First-principles data

According to r2SCAN, Na2Sb(AsF6)F6 (space group P312) has a volume per atom of 13.9 Å³ per atom.
According to r2SCAN+U, with Yb²⁺ and U = 5 eV, YbAg4 (space group I4/m) (U: 5, valence: 2) has an electronic band gap from Hubbard-corrected r2SCAN with 4f states included of 0.00 eV.